Computed values

## Zr2VCo2Cu (C2/m)
HSE06 results
calculated band gap E_g: 0.00 eV